Computed values

At the PBEsol level, PtPdSi2 (space group P21/m) shows a lowest Γ-point phonon frequency excluding acoustic modes (imaginary reported as negative) of 65.73 cm-1. At the PBEsol level, Sr2Ag2PBi (space group P3m1) shows a lowest Γ-point phonon frequency excluding acoustic modes (imaginary reported as negative) of 37.33 cm-1. At the MACE-MPA-0 (machine-learned potential) level, CaAuAs (space group P$\bar{6}$m2, no. 187) shows a lowest Γ-point phonon frequency excluding acoustic modes (imaginary reported as negative) of 48.18 cm-1. According to MACE-MPA-0 (machine-learned potential), IrAgGe2 (space group Pmn21) has a lowest Γ-point phonon frequency excluding acoustic modes (imaginary reported as negative) of 60.76 cm-1. At the PBEsol level, Cs2NH5 (space group Cm) shows a lowest Γ-point phonon frequency excluding acoustic modes (imaginary reported as negative) of 40.62 cm-1, a ⟨ε$_∞$⟩ of 2.968 and a n$_∞$ (orientational average) of 1.723. According to PBEsol, VW$_2$GeSi$_5$ (space group Fmm2, no. 42) has a lowest Γ-point phonon frequency excluding acoustic modes (imaginary reported as negative) of 128.9 cm-1. According to LDA, GaGeSe (space group R$\bar{3}$m, no. 166) has a lowest Γ-point phonon frequency excluding acoustic modes (imaginary reported as negative) of 44.79 cm-1. At the PBEsol level, AgCuAl$_2$S$_4$ (space group I$\bar{4}$2m, no. 121) shows a lowest Γ-point phonon frequency excluding acoustic modes (imaginary reported as negative) of 68.79 cm-1.